Calculated properties

molybdenum impurity at the CSL Σ3 (111)[1-10] symmetric tilt boundary in face-centred cubic rhodium, energetically preferred site, 0.75 nm² of boundary area per solute atom by r2SCAN → shortest Mo-Rh distance from the solute 2.66 Å, Bader charge of the Mo solute 1.08 e, Voronoi volume of the Mo solute 13.5 Å³